DFT results

| Crystal | Symmetry | Case | experiment | Theory | Remark | Result |
|---|---|---|---|---|---|---|
| W2Re | Fmmm | - | - | SevenNet-l3i5 (machine-learned potential) | - | volume 15.9 Å³ per atom |
| Na4IrO4 | I4/m | (001) surface, 9.4 Å film | - | PBEsol | - | mean distance to the nearest neighbour 2.078 Å; distance between the film's outermost nuclei 7.064 Å; shortest distance between two atoms 1.911 Å |
| MgZnO2 (magnesium zinc oxide) | R3m | - | - | PBEsol | - | formation energy -2.04 eV per atom |
| SnPt3SSe7 | Pm | neutral Pt vacancy (next to 2 S and 4 Se), 24-atom cell, from the pure elements | - | PBE+D3(BJ) | - | formation energy 3.04 eV |
| Mg-Ag compound MgAg2 | - | (001) slab, ~10 Å thick ({0001} of the parent hexagonal lattice) | - | PBEsol | - | lattice constant a 4.927 Å; lattice constant b 8.802 Å; mean distance to the nearest neighbour 2.823 Å; height between the outermost atoms 7.370 Å |
| ScN (scandium nitride) | I4/mmm | carbon at the nitrogen position, biaxial ε∥ = -3% on (001), doping level 1/16 | - | PBE | - | substitution energy 3.93 eV |
| SnGe3 | P3m1 | (11-20) surface, 6.2 Å film, hydrogen-capped | - | LDA | - | computed band gap 1.74 eV |
| Ba2ZrTiO6 (barium zirconium titanium oxide) | Fm-3m | - | - | PBEsol | doubtful: the cell and its end members may not have kept one structure | energy of mixing from BaZrO3 and BaTiO3 in the Pm-3m structure -3.331 meV/atom |
| Zr2RuPtNi2Si4 | C222 | - | - | MACE-MPA-0 (machine-learned potential) | - | formation energy -0.83 eV per atom |
| Hf2TiVO8 | Pm | In substituting for Hf (site 2 of 2), 1 in 4 | - | PBE | - | net spin moment of the cell 0.999 μB; largest spin moment on one atom 0.489 μB |
| AuTlSe2 (gold thallium selenide) | I-4m2 | - | - | r²SCAN | - | volume 25.9 Å³ per atom |
| tetragonal Fe2B(101) surface | - | 6.4 Å slab | Fe2B (I4/mcm): work function = 3.3 eV | optB86b-vdW | - | work function 4.54 eV |